Computed values

When adsorbed CF2C(O)CHC(CF3)O on the Al/Cu-terminated (001) facet of the η2 phase of CuAl (lattice parameters a > c > b) is calculated with rev-vdW-DF2 (remark: some starts fell apart, so it may be short-lived), the shortest interfacial O–Al bond, adsorbate O to surface Al is 1.81 Å, the shortest interfacial C–Al bond, adsorbate C to surface Al is 2.13 Å, the longest O-C bond length in the adsorbate is 1.30 Å, the largest C-C bond length inside the adsorbate is 1.53 Å and the longest C-F bond length in the adsorbate is 1.40 Å.